## V₂O₃F (Cmcm, no. 63)
r2SCAN+U results
magnetic moment per atom: 0.5 μB/atom

## Ag₆NpCl₁₂ (R3̄, no. 148)
r2SCAN+U results
magnetic moment per atom: 0.2 μB/atom

## Li₂UO₃ (Cmmm, no. 65)
r2SCAN+U results
magnetic moment per atom: 0.0 μB/atom

## Na2NpO2Cl4 (C2/m)
r²SCAN results
magnetic moment per atom: 0.1 μB/atom